## first TS of Ti-O cleavage (TiO2 cluster model Ti(OH)2F-OTi(OH)3, etchant HF with H3O⁺, aqueous), 3 further explicit waters, etchant at 1 mol/L, its parts already together, a path on which the metal first binds the new group; at this point: Ti-F forms and 2 H transfers
B3LYP-D4/C-PCM results
remark: the vibrations don't confirm a saddle
Ti-O distance (bond to the leaving group): 1.812 Å
magnitude of the imaginary frequency: 20 cm-1
Ti-F distance (forming bond): 3.384 Å
angle between the forming bond and the bond to the leaving group: 70 degrees

## amorphous phase of In-Ga-Zn-O with 4:2:3 cation stoichiometry, O atom (bonded to 3 In; 2.06 Å from the defect) at interstitial H (charge +1; as a hydroxyl; nearest metals Zn at 2.4 Å, In at 2.5 Å, Zn at 2.5 Å, In at 2.6 Å and In at 2.6 Å)
r2SCAN results
remark: not checked against measurements; a learned potential made the glass; without the cell's charged background, about 0.2 eV higher per unit of positive charge; with the core hole its sign may differ
initial-state O 1s binding-energy shift (relative to its element's mean in the defect-free film): 0.14 eV
initial-state O 1s binding-energy shift (relative to the same atom without the defect): 0.30 eV

## bixbyite indium oxide in Ia-3, In-site Cu (Cu(In)), In position of site symmetry S6, defect charge +2, defect density 1E20/cm³, electron-phonon scattering not included
PBEsol (partly with r²SCAN force constants) + T-matrix and Boltzmann transport results
remark: the same calculation in r2SCAN missed its lab check on dopants that give free carriers; the defect's scattering is probably a little low; sensitive to a small gap between the defect's levels
lattice thermal conductivity at 200 K: 18.6 W/(m K)
lattice thermal conductivity at 400 K: 8.55 W/(m K)
lattice thermal conductivity at 600 K: 5.80 W/(m K)

## an isolated pair of neutral Zn and W atoms, lowest electronic state found, spin-unrestricted
scalar-relativistic r²SCAN results
net number of unpaired spins (0.8 Å apart): 2
net number of unpaired spins (0.9 Å apart): 2
net number of unpaired spins (1 Å apart): 2
net number of unpaired spins (1.1 Å apart): 2
net number of unpaired spins (1.2 Å apart): 2
net number of unpaired spins (1.3 Å apart): 4

## aqueous-phase scission of the germanium–silicon bond in Ge(SiH3)(OH)2-SiH3 (a molecular model for SiGe) by H3PO4, explicit solvation by 3 further H2O, 1 mol dm⁻³ etchant, direct mechanism involving no adduct, as an alternative to the lowest route found
r²SCAN-D4/SMD//B3LYP-D4 results
remark: this method missed its lab check; ωB97M-V's barriers for Ge and SiGe are far above those from measured etch rates
Gibbs energy barrier at 25 °C (largest rise from the reactants or any minimum reached first): 147.4 kJ/mol

## trifluoroacetylacetone (enol) adsorbed on Ir(111), with a quarter layer of O in fcc hollows (2×2), molecular adsorption, coverage 0.98 nm⁻²
vdW-DF2 results
remark: not checked against measurements; a bond of the surface opens
adsorption energy (negative if bound): -0.48 eV

## 2H-aluminum nitride, Cl interstitial defect (Cl(i)), q = +1
r2SCAN results
on-site force constant of Cl (softest direction): 4.6 eV/Å²
on-site force constant of Cl (intermediate direction): 19.2 eV/Å²
on-site force constant of Cl (stiffest direction): 38.6 eV/Å²

## amorphous SiO2 film surface with an areal OH density of 4.1/nm², reaction [C4H7O2]* + Ru(EtCp)2 → EtCp* + [C4H7O2]Ru(EtCp) (Ru(EtCp)2 = bis(ethylcyclopentadienyl)ruthenium) at a full inhibitor layer of butanoic acid (bound by nPrCOOH + OH* → C4H7O2* + H2O; 3.4 per nm²), less one molecule per cell,, simulation cell cross-section 1.45 nm²
ωB97M-V//r²SCAN+rVV10 results
remark: not checked against measurements; one patch of a glass that a learned potential made; the slab has a lower form
reaction energy (from the separated reactants to the adsorbed products): 1.99 eV
reaction energy (from the separated reactants to the separated products): 2.83 eV

## isolated Nb⁰–In⁰ atom pair, lowest unrestricted SCF solution located
scalar-relativistic ωB97M-V results
remark: unlike r2SCAN's
net number of unpaired spins (0.4 Å apart): 2
net number of unpaired spins (0.45 Å apart): 2
net number of unpaired spins (1.6 Å apart): 2

## amorphous Ga2O3, O atom (bonded to 4 Ga; to 3 Ga without the defect; 3.27 Å from the defect) at an O vacancy (charge +2; the missing O was bonded to 3 Ga; nearest metals Ga at 2.0 Å, Ga at 2.1 Å, Ga at 2.7 Å, Ga at 3.0 Å and Ga at 3.0 Å)
LAK on r²SCAN geometries results
remark: such values missed their lab check; a learned potential made the glass
quadrupole coupling C_Q of ¹⁷O: 3.22 MHz

## CH3N(CH2)CH2CH2N(CH3)CH3 surface species on a CoSi2(111) slab with silicon termination
r²SCAN+rVV10//rev-vdW-DF2 results
remark: the same calculation in rev-vdW-DF2 missed its lab check
formation energy (against CH4(g), NH3(g) and H2(g)): 5.20 eV

## surface decomposition of CH3CCH3* to CH3CCH2* + H* on the Si termination of tetragonal-phase WSi2(112)
RPBE//rev-vdW-DF2 results
activation barrier from the adsorbed reactant: 0.73 eV

## Ir-Al compound IrAl in Pm-3m, Al vacancy (V(Al))
RPBE + defect scattering theory results
remark: not checked against measurements; may not be converged with the cell's size; spin-orbit coupling would change it
residual resistivity in the dilute limit: 5.97 μΩ cm per at.%

## TiN(001)/amorphous HfO2/TiN(001), O atom (bonded to 2 Hf at 2.00 Å and 1 Ti at 2.04 Å; 2.9 Å from the defect's centre; 2.0 Å into the amorphous HfO2 from the electrode's outer plane) at O on N's site (in the electrode's outer plane) in a stack
PBEsol ΔSCF on r²SCAN geometries results
remark: atoms' shifts narrowly missed their lab check; one small model of the interface; the stack has a lower, rebuilt form; the shift's zero is unsure by a few tenths of an eV
core-level O 1s binding-energy shift (relative to the mean line 3 to 5.5 Å from the metal in the amorphous HfO2 without the defect): -0.36 eV
initial-state part of the O 1s shift (relative to the mean line 3 to 5.5 Å from the metal in the amorphous HfO2 without the defect): -0.24 eV
final-state (screening) part of the O 1s shift (relative to the mean line 3 to 5.5 Å from the metal in the amorphous HfO2 without the defect): -0.12 eV

## gaseous PO(OH), name: hydroxooxophosphorus
binary-encounter-Bethe (BEB) theory on Hartree-Fock orbitals with an ωB97M-V threshold results
remark: not checked against measurements
total electron-impact ionization cross section at 12 eV: 0.0691 Å²
total electron-impact ionization cross section at 15 eV: 0.429 Å²
total electron-impact ionization cross section at 20 eV: 1.45 Å²
total electron-impact ionization cross section at 30 eV: 3.28 Å²
total electron-impact ionization cross section at 50 eV: 5.01 Å²
total electron-impact ionization cross section at 70 eV: 5.58 Å²

## an extra C atom in amorphous TiSi, in one cell, at the highest saddle of the easiest endless path, with nearby atoms Si 1.87, Si 1.93, Ti 2.01, Ti 2.05, Ti 2.39 Å away
r2SCAN results
remark: a learned potential made the glass; no mode is imaginary here, as the unstable one also moves the host
vibrational frequency of C in the fixed host (lowest of three modes): 90 cm⁻¹
vibrational frequency of C in the fixed host (middle of three modes): 653 cm⁻¹
vibrational frequency of C in the fixed host (highest of three modes): 723 cm⁻¹

## Al_In-H complex near the a-Al2O3/a-In3GaZn2O8 interface, within non-crystalline Al2O3, 0.1 Å from interface no. 1
TASK results
remark: one site in one model; one charge is only metastable; the glass itself may hold the carrier; its depth differs with its charge; the same calculation in HSE06 missed its lab check
transition level above valence band of amorphous In3GaZn2O8 (+3/+2): -0.24 eV

## surface reaction Al(N(CH3)2)(ads) + H(ads) → Al(ads) + HN(CH3)2(ads) on CoAl(110) with Al/Co termination
r²SCAN+rVV10//rev-vdW-DF2 results
remark: the same calculation in rev-vdW-DF2 missed its lab check; the saddle is only one stage's, and another may be higher; DFT didn't follow the whole path; the slab's lower magnetic state isn't used
activation barrier from the separately adsorbed reactants: 1.75 eV

## an O vacancy near the interface of HfO2/SiO2 on Si(001), 2.6 Å into the amorphous SiO2 from interface 4, the lower (001) face of Si against SiO2, at a site bonded to 2 Si
HSE06 results
remark: one site in one model; one charge is only metastable; not converged with the cell's size; this method missed its lab check
vertical level above valence band of Si (charge +2 to +1): 1.22 eV
relaxation energy after the vertical transition (charge +2 to +1): 1.76 eV
mass-weighted displacement ΔQ between the charge states (+2/+1): 3.6 amu^½ Å

## Ge(100)-p(2×2) (clean, buckled dimers), O atom (bonded to C, and to Ge of the surface) of intact adsorbed HCOOH, coverage 0.78 × 10¹⁴ cm⁻²
r²SCAN ΔSCF on r²SCAN+rVV10 geometries results
remark: not checked against measurements; less sure, as electrons probably drifted into a level that the hole pulls down
core-level O 1s binding-energy shift (relative to O bonded to C in gaseous HCOOH): -0.88 eV
final-state (screening) part of the O 1s shift (relative to O bonded to C in gaseous HCOOH): -2.92 eV

## gas-phase silylation Ru(Me-amd)2(CO)2 + SiH4 → Ru(Me-amd)(SiH3)(CO)2 + HMe-amd, HMe-amd: N,N'-dimethylacetamidine, Me-amd: N,N'-dimethylacetamidinate
ωB97M-V//ωB97X-D3(BJ) results
Eckart tunneling factor at the highest transition state (100 °C): 1
Eckart tunneling factor at the highest transition state (200 °C): 1
Eckart tunneling factor at the highest transition state (300 °C): 1
Eckart tunneling factor at the highest transition state (400 °C): 1

## CH3CH2CH2C/TiSi(210) adsorption system (Si-terminated surface, crystal axes chosen so that b < c < a)
RPBE//rev-vdW-DF2 results
remark: the same calculation in rev-vdW-DF2 missed its lab check
formation energy (against CH4(g) and H2(g)): 4.04 eV

## Al(110) + 2.2 I/nm² (adsorbed on the bare surface), removal of one surface atom as AlI(g), 0.90 nm^2 surface supercell
rev-vdW-DF2//r²SCAN+rVV10 results
remark: not checked against measurements; an upper bound
removal energy (at the easiest site found, with any ligands taken from the surface): 2.30 eV

## rutile TiO2 with 2 Al for Ti and 1 O vacancy in 12 formula units, one quasi-random cell, stress-free, space group P1, the ideal rutile cell's axes a ≤ b
r²SCAN+rVV10 results
remark: this method missed its lab check; the cell is polar, so this may be a frozen ferroelectric's response; undoped rutile TiO2 comes out much too soft
soft-mode frequency along a: 65 cm-1
soft-mode frequency along b: 65 cm-1
soft-mode frequency along c: 90 cm-1
soft-mode share of the ionic permittivity along a: 0.28
soft-mode share of the ionic permittivity along b: 0.31
soft-mode share of the ionic permittivity along c: 0.15